{"compound": "Pd5CuSn2", "space_group": "Pbam", "system": "neutral Pd vacancy (site 3 of 3), 32-atom cell", "method": "GGA-PBEsol", "density of states within about 0.4 eV of the Fermi level [states/eV per atom]": 0.366}
{"compound": "Ta4WCr", "space_group": "#123", "method": "r2SCAN-L", "density of states within about 0.4 eV of the Fermi level [states/eV per atom]": 1.058}
{"compound": "Nb3Cu", "space_group": "P4/nmm", "method": "HISS", "density of states within about 0.4 eV of the Fermi level [states/eV per atom]": 0.671}
{"compound": "TaW2MoP4", "space_group": "#156", "system": "S at the P position (next to 3 Mo and 3 W), on 1 of 16 sublattice sites", "method": "HSE", "density of states within about 0.4 eV of the Fermi level [states/eV per atom]": 0.335}
{"compound": "NbAu2", "space_group": "#191", "system": "Sn at the Au position, on 1 of 18 sublattice sites", "method": "r2SCAN+rVV10", "density of states within about 0.4 eV of the Fermi level [states/eV per atom]": 0.549}
{"compound": "Mn2ZnGa", "space_group": "#123", "method": "r²SCAN", "density of states within about 0.4 eV of the Fermi level [states/eV per atom]": 0.553, "spin polarisation near the Fermi level [%]": -35.27, "largest spin moment on one atom [μB]": 3.360}
{"compound": "AlB2-type TiB2", "system": "Sr at the Ti position, on 1 of 8 sublattice sites", "method": "GGA-PBEsol", "density of states within about 0.4 eV of the Fermi level [states/eV per atom]": 0.188}
{"compound": "MnAl", "space_group": "Pm-3m", "system": "As substituting for Mn, 1 in 16", "method": "GGA-PBEsol", "density of states within about 0.4 eV of the Fermi level [states/eV per atom]": 0.882, "spin polarisation near the Fermi level [%]": -58.01, "net spin moment of the cell [μB]": 26.19, "largest spin moment on one atom [μB]": 2.262}
{"compound": "CaMg4Sn3", "space_group": "#123", "system": "Cd at the Mg position, dopant: Cd, 12.5%", "method": "HSE12s", "density of states within about 0.4 eV of the Fermi level [states/eV per atom]": 0.184}
{"compound": "La4BiAs2Se", "space_group": "P2/m", "system": "neutral As vacancy (site 1 of 2), 32-atom cell", "method": "HSE", "density of states within about 0.4 eV of the Fermi level [states/eV per atom]": 0.326}
{"compound": "Zr5Pb3O", "space_group": "#193", "method": "LAK", "density of states within about 0.4 eV of the Fermi level [states/eV per atom]": 0.501}
{"compound": "Mo7Ag", "space_group": "#12", "system": "neutral antisite Mo on the Ag sublattice, 32-atom supercell", "method": "WC", "density of states within about 0.4 eV of the Fermi level [states/eV per atom]": 0.707}